{"compound": "SiHCl3* → SiHCl2* + Cl* on W(110)", "method": "RPBE//rev-vdW-DF2", "remark": "not checked against measurements", "reaction energy with each species adsorbed separately [eV]": -2.80}
{"compound": "single O2 molecule in an interstitial position in amorphous 1:2 Ga-Zn oxide", "system": "void-adjacent site where it sits as triplet O2 in charge state 0, neither O bonded to a metal", "method": "HSE06 (relaxed in HSE06)", "remark": "a learned potential made the glass; not checked against measurements, and a related check on crystals missed; one site in one model; includes a lasting rearrangement of the glass", "effective correlation energy U [eV]": -0.12}
{"compound": "β-Si3N4(0001) with 6.0 OH and 6.0 NH per nm²", "system": "etch step (*N)2(*NH)SiF + HF(g) + H2O(g) → (*N)(*NH)SiF2 + *NH + H2O(g) (HF breaking the Si-N back bond (to *N), with H2O as the proton's relay), 1.50 nm² cell", "method": "ωB97M-V//r2SCAN+rVV10 with a CCSD(T) cluster correction", "remark": "r2SCAN+rVV10 missed its lab check on barriers; the surface is metastable, as it has a lower form", "reaction barrier with respect to the adsorbed reactant [eV]": 1.43, "transition-state energy relative to the separated reactants [eV]": 0.42, "reverse barrier from the adsorbed products [eV]": 0.93}
{"compound": "isolated neutral S–Cr atom pair", "system": "energies in the center-of-mass system, collision at zero impact parameter, lowest state found", "method": "scalar-relativistic r2SCAN", "remark": "not checked against measurements", "r_min at 1000 eV [Å]": 0.4631, "r_min at 3000 eV [Å]": 0.305}
{"compound": "gaseous BCl", "system": "name: boron monochloride", "method": "ωB97X-D3(BJ)", "B partial atomic charge (Hirshfeld) [e]": 0.00, "Cl partial atomic charge (Hirshfeld) [e]": 0.00}
{"compound": "the gas-phase protolysis Ir(C2H4)2Cp + HI → Ir(C2H4)2I + CpH", "method": "transition-state theory with Eckart tunneling on ωB97M-V//ωB97X-D3(BJ)", "remark": "this method missed its lab check on rates", "base-10 logarithm of the limiting high-pressure rate constant k_∞ in cm³ molecule⁻¹ s⁻¹ at 100 °C": -28.5, "base-10 logarithm of the limiting high-pressure rate constant k_∞ in cm³ molecule⁻¹ s⁻¹ at 200 °C": -25.4, "base-10 logarithm of the limiting high-pressure rate constant k_∞ in cm³ molecule⁻¹ s⁻¹ at 300 °C": -23.4, "base-10 logarithm of the limiting high-pressure rate constant k_∞ in cm³ molecule⁻¹ s⁻¹ at 400 °C": -22.0}
{"compound": "interstitial oxygen at the Σ = 11 (113)[1-10] symmetrical tilt grain boundary in fluorite-type CoSi2", "system": "preferred interstitial site, areal solute density 1/0.94 nm⁻²", "method": "r2SCAN", "remark": "not checked against measurements", "solute segregation energy from a bulk interstitial position in CoSi2 (negative for binding) [eV]": -1.16}
{"compound": "reaction Ti(HN(CH3)2)(N(CH3)2)(NH2)* → Ti(N(CH3)2)(NH2)* + HN(CH3)2* on N/Ti-terminated TiN(100)", "method": "RPBE//rev-vdW-DF2", "activation energy from the adsorbed reactant [eV]": 0.51}
{"compound": "(101) surface of α-cristobalite SiO2 with 4.9 Q³ silanols/nm²", "system": "band of the O-H stretch of hydrogen-bonded OH bonded to Si (one mode per cell) at the reacting site after the step O-H* + InMe3 → O-InMe2* + CH4, 1.6 nm² surface cell", "method": "PBEsol", "remark": "the product may have lower forms", "mean bond distance of the stretching bonds [Å]": 1.000}
{"compound": "Mg_Ti–V_O at the 180° (100) DW in t-PbTiO3", "system": "biaxially clamped to SrTiO3 along a and b, one defect of charge 0 per 65 Å² of wall, on sites (0.5, 0.5, 0.5) and (0.5, 0, 0.5) of the nonpolar prototype cell, wall translated as a flat plane", "method": "r2SCAN on r2SCAN+rVV10 geometries", "remark": "not checked against measurements", "ΔE‡ of the domain-wall step through the defect, easier direction [eV]": 0.120, "ΔE‡ of the domain-wall step through the defect, harder direction [eV]": 0.120, "overall barrier to wall passage through the defect, lower-barrier direction [eV]": 0.811, "overall energy barrier for the domain wall to pass the defect, harder direction [eV]": 0.811, "total barrier to moving the same area of domain wall with no defect present [eV]": 0.331}
{"compound": "gaseous SiClBrI", "system": "name: bromochloroiodosilyl radical", "method": "ωB97M-V//ωB97X-D3(BJ)", "Si 3p contribution to the hole orbital after ionisation without geometry relaxation [%]": 30, "Si 3s contribution to the hole orbital after ionisation without geometry relaxation [%]": 21, "I 5p contribution to the hole orbital after ionisation without geometry relaxation [%]": 20, "Br 4p contribution to the hole orbital after ionisation without geometry relaxation [%]": 14, "Cl 3p contribution to the hole orbital after ionisation without geometry relaxation [%]": 10, "fraction of the vertically ionized orbital outside the occupied free-atom shells [%]": 4}
{"compound": "hydroxylated α-Al2O3(0001), with 15.3 bridging OH per nm²", "system": "reaction O-H* + B2H6 → O-B2H5* + H2 (first ligand exchange), 1.37 nm² cell", "method": "rev-vdW-DF2//r2SCAN+rVV10", "remark": "not checked against measurements; other bonds change too", "E_rxn (separated products vs. separated reactants) [eV]": 0.86, "E_rxn with the gaseous product still adsorbed, relative to the separated reactants [eV]": 0.75, "energy required to desorb the gaseous product [eV]": 0.11}
{"compound": "rock salt Al0.75Sc0.25N with Zn on 2.08% of the cation sites and Si on 2.08% of the cation sites", "system": "stress-free, one quasi-random Al34Sc12SiZnN48 cell", "method": "r2SCAN+rVV10", "remark": "this method missed its lab check", "ΔE vs. wurtzite (B4) [meV per formula unit]": 178.8}
{"compound": "TiBr4* → TiBr3* + Br* on C49 TiSi2(021) (Si-terminated, a < c < b setting)", "method": "rev-vdW-DF2", "remark": "this method puts whole depositions too far uphill; the surface itself rearranges", "reaction energy with each species adsorbed separately [eV]": -1.57}
{"compound": "MgAlSi", "space_group": "Pnma", "system": "(010) top surface, current along [100], single crystal with fully diffuse surfaces", "method": "r2SCAN + a Boltzmann size-effect model", "remark": "not checked against measurements; its bulk resistivity comes from a calculation that missed its lab check", "295 K resistivity of a 5 nm-thick film [μΩ-cm]": 88.2, "295 K resistivity of a 10 nm-thick film [μΩ-cm]": 63.1, "295 K resistivity of a 20 nm-thick film [μΩ-cm]": 49.2}
{"compound": "4H-silicon carbide", "system": "N_i diffusion, path: the lowest for long-range travel within one plane, charge -1", "method": "r2SCAN", "remark": "not checked against measurements", "diffusion barrier [eV]": 2.47}
{"compound": "Lu5Ir2", "space_group": "C2/c, monoclinic", "system": "crystal structure from r²SCAN, cell edges b, c, a in order of increasing length", "method": "LAK + Boltzmann transport with a constant mean free path", "remark": "the same calculation in r2SCAN missed its lab check", "ordinary ⟨R_H⟩ (295 K, B → 0, orientation average) [×10⁻¹⁰ m³/C]": -6.73}
{"compound": "substrate-free HfO2 film 8 cation layers thick, cut parallel to the (001) plane of the non-polar Pbcn crystal", "system": "indexing cell: 4.9 × 5.7 × 5.2 Å, adsorbates: none", "method": "r2SCAN+rVV10", "remark": "not checked against measurements", "vertical distance from cation layer 1 to cation layer 2, counted from the surface and averaged over the upper and lower faces [Å]": 2.562, "vertical distance from cation layer 2 to cation layer 3, counted from the surface and averaged over the upper and lower faces [Å]": 2.627, "vertical distance from cation layer 3 to cation layer 4, counted from the surface and averaged over the upper and lower faces [Å]": 2.591, "vertical distance from cation layer 4 to cation layer 5, counted from the surface and averaged over the upper and lower faces [Å]": 2.614}
{"compound": "the gas-phase oxidative addition Ru(CO)3 + NH3 → RuH(NH2)(CO)3", "method": "ωB97X-D3(BJ)", "entropy of reaction at 298 K and 1 bar [J/(mol K)]": -158.4, "ΔZPE_rxn [kJ mol⁻¹]": 3.8}
{"compound": "one Ta atom on a freestanding ML h-BN membrane with a single B-site vacancy (V_B)", "method": "r2SCAN+rVV10", "remark": "not checked against measurements; assumes that the spin changes freely; leaving the opening costs more", "through-plane migration barrier across the sheet from the landing site [eV]": 1.22}
{"compound": "M-phase (P21/c) ZrO2 (100) film with 6 layers of metal ions and vacuum on both sides", "system": "with 1 adsorbed HF per face in a 28 Å² surface unit cell", "method": "one-shot HSE06 on r2SCAN+rVV10 orbitals and geometries", "remark": "not checked against measurements; sensitive to the arrangement of H", "ionisation energy change ΔIE from the bare film (bulk band-edge reference, two-face average) [eV]": 0.45}
{"compound": "oxygen vacancy near the a-HfO2/a-InGaZn4O7 interface", "system": "5.5 Å from interface 1 in a-InGaZn4O7, coordinated by 1 In and 3 Zn", "method": "HSE06", "remark": "one site in one model; a nearby site is lower; a lower state of another sort isn't counted; not converged with the cell's size; a lower structure may be missing; this method missed its lab check", "effective correlation energy U_eff at charge state +1 [eV]": -0.62}
{"compound": "a-InGaZnO4 at a low density of 5.53 g/cm³", "system": "O atom (bonded to 1 In, 1 Ga and 1 Zn; 2.55 Å from the defect) at an O vacancy (charge +2; the missing O was bonded to 2 Ga and 1 Zn; nearest metals Ga at 1.8 Å, Zn at 2.0 Å, Ga at 2.1 Å, Ga at 3.3 Å and Ga at 3.7 Å)", "method": "r2SCAN", "remark": "such values missed their lab check; a learned potential made the glass", "¹⁷O quadrupolar coupling constant C_Q [MHz]": 4.72, "asymmetry parameter of the nuclear quadrupole interaction": 0.65}
{"compound": "clean (101)-oriented anatase-type TiO2 surface", "system": "C atom (in C5HF6O2; bonded to H and 2 C) of reacted hexafluoroacetylacetone (enol) (split into C5HF6O2 (on Ti) and H (on O)), θ = 0.86 nm⁻²", "method": "r2SCAN on r2SCAN+rVV10 geometries", "remark": "other products may be lower", "C Bader charge (ground state) [e]": 0.01, "Bader charge on core-ionised C, counting the hole's positive charge [e]": -1.23, "adsorbate Bader electron gain in the core-hole state (overstates charge transfer)": 0.18}
{"compound": "gallium phosphide", "space_group": "F-43m, cubic", "system": "Sn substituting for Ga at the (111) coherent twin boundary, rotational twin, q = +1, referenced to the corresponding bulk site on the polar fault's low-energy side", "method": "r2SCAN (VASP)", "remark": "not checked against measurements; uncertain by about 0.005 eV from the potential step across the fault", "relative energy of the site in a hexagonally stacked layer 1.2 Å from the fault centre towards the anion-terminated face [eV]": -0.025, "site energy at 2.0 Å from the fault center toward the cation face (cubic stacking) [eV]": -0.013, "relative energy of the site in a cubic-stacked layer 4.3 Å from the fault centre towards the anion-terminated face [eV]": 0.000, "site energy at 5.1 Å from the fault center toward the cation face (cubic stacking) [eV]": 0.000, "relative energy of the site in a cubic-stacked layer 7.5 Å from the fault centre towards the anion-terminated face [eV]": 0.000}
{"compound": "gaseous CrBr3", "system": "name: chromium tribromide", "method": "ωB97M-V without VV10//ωB97X-D3(BJ)", "net dipole moment [D]": 0.85}
{"compound": "pseudomorphic gold on platinum (100)", "method": "r2SCAN+rVV10", "remark": "this method missed its lab check on wetting", "formation energy per atom of monolayer 1 relative to the unstrained bulk metal (negative = wetting) [eV]": -0.43, "ΔE_f (ML 2) per atom vs. unstrained bulk metal [eV]": -0.04, "first-monolayer wetting energy per unit area relative to the bulk metal (negative = wetting) [J m-2]": -0.89, "binding energy per atom of the first monolayer relative to free atoms (positive = bound) [eV]": 4.25, "energy per atom to bury the first monolayer beneath the top substrate layer [eV]": 0.63}
{"compound": "wurtzite AlN doped with 16.7% In on the cation sites", "system": "(0001) layer, +3% biaxial strain, one quasi-random Al40In8N48 structure, lowest polarization-inversion path found with no constraint on the path, 48 formula units", "method": "LDA", "remark": "not checked against measurements", "polarization switching barrier [meV per formula unit]": 80.4}
{"compound": "F at the bcc Mo Σ19 (116)[1-10] symmetric tilt boundary", "system": "solute at its minimum-energy site, area per solute 0.61 nm²", "method": "r2SCAN", "shortest F-Mo distance from the solute [Å]": 2.21, "Bader charge on the F solute atom [e]": -0.83, "volume of the Voronoi polyhedron around the F solute [Å3]": 14.7}
{"compound": "C11b MoSi2(110) / 1 atomic plane of rock-salt TiN(001) / C11b MoSi2(110) junction", "system": "written from the bottom layer up, lattice-matched with 6:12:6 surface cells, strains up to 2.5%, close-packed rows misoriented by 3° at the lower interface and 3° at the upper", "method": "PBEsol + Landauer transport", "remark": "the same calculation in r2SCAN missed its lab check on sharp joins of pure metals; an idealized interface; a layer is distorted or partly rebuilt; sensitive to the cell, as the crystal has few channels", "AR [fΩ m²]": 13.5, "mean probability of electron backscattering at the interface [%]": 61.5, "Landauer conductance per unit area [×10¹⁵ S/m²]": 0.04557}
{"compound": "gaseous FeF(CO)", "system": "name: carbonylfluoroiron", "method": "ωB97M-V//ωB97X-D3(BJ)", "remark": "not a one-electron transition, so may not be a spectrum's first strong band", "Fe 3d contribution to the hole orbital after ionisation without geometry relaxation [%]": 75, "C 2p contribution to the hole orbital after ionisation without geometry relaxation [%]": 10, "O 2p contribution to the hole orbital after ionisation without geometry relaxation [%]": 8, "F 2p contribution to the hole orbital after ionisation without geometry relaxation [%]": 5, "RMS radius of the orbital vacated by vertical ionization [Å]": 1.3}
{"compound": "gaseous WOCl4(PMe3)", "system": "name: tetrachlorooxo(trimethylphosphine)tungsten", "method": "binary-encounter-Bethe (BEB) theory on Hartree-Fock orbitals with an ωB97M-V threshold", "remark": "not checked against measurements; Hartree-Fock's electronic state may differ from DFT's", "σ_max (total electron-impact ionization) [Å²]": 28.3, "E(σ_max) for electron-impact ionization [eV]": 75}